With r2SCAN meta-GGA, we obtain for Tl2Mg13Cd4Te18 (Pmm2) a volume per atom of 34.4 Å³/atom.

With r2SCAN+rVV10, we obtain for MgBeTe2 (Pmc2_1) a heat of formation of -0.69 eV atom⁻¹.

With r2SCAN meta-GGA, we obtain for Ba4Ti6HO13 (I4/mmm) an E_surf for the lowest-energy termination of the most easily formed face of 0.40 J m-2 and a Φ (lowest-energy face, lowest-energy termination) of 0.83 eV.

With r2SCAN+D4, we obtain for Li14Pt3Au2B10C10 (R-3m) (no spin) a heat of formation of -0.43 eV atom⁻¹.

With HSE06 hybrid DFT, we obtain for SrTi2O5 (Cmcm) a theoretical E_gap of 4.57 eV.

Calculations on C15 NbCo2 (Fd-3m) with r2SCAN meta-GGA yield a net magnetization of 1.11 μB/atom.

Calculations on V_{O}× in La2NiOsO6 (P2_1/c) (in the oxygen-rich limit) with r2SCAN meta-GGA yield an E_f of 4.59 eV.

Calculations on SrCN2 (I4/mcm) with HSEsol yield a heat of formation of -0.87 eV atom⁻¹. As measured, SrCN2 (phase not stated) has a formation enthalpy of -72.5 kcal/mol (298 K).

With r2SCAN meta-GGA, we obtain for Sr4Zn2Ge (Pnma) a K_0 of 29 GPa.

With r2SCAN meta-GGA, we obtain for Zr4O11H6 (C2) a volume per atom of 9.9 Å³/atom.

Calculations on HfZr2PS4 (R-3m) with r2SCAN meta-GGA yield a theoretical E_gap of 0.00 eV.

With r2SCAN+rVV10, we obtain for BaHf3Sb4 (Fmmm) a volume per atom of 27.0 Å³/atom.

With r2SCAN+rVV10, we obtain for Ba4CaHg2Si2 (I4/mcm) a net magnetization of 0.00 μB/atom.

Calculations on KAu6Sb2 (P4/mmm) with r2SCAN meta-GGA yield a ρ of 11.56 g/cm3, a ΔE vs. competing phases of 46 meV/atom, a cohesive energy of 3.09 eV atom⁻¹ and a Fermi-level density of states of 0.26 per eV per atom.

Calculations on the Al3RuO6(100) surface (C2) with r2SCAN meta-GGA (remark: may be polar) yield a γ_surf of 1.87 J m-2.

Calculations on the ZrMo3Te6I2(0001) surface (P6_3/mmc) with r2SCAN+rVV10 yield a γ_surf of 0.18 J m-2.